crystal  symmetry  case  functional  remark  result
NiCuAl2  P4/mmm  (110) surface, 4.1 Å film  GGA-PBE  -  electron work function 4.68 eV
cubic BaSrZnTeO6  F-43m, No. 216  -  GGA-PBEsol  doubtful  reciprocal of the direction-averaged inverse hole effective mass 1.105 m_0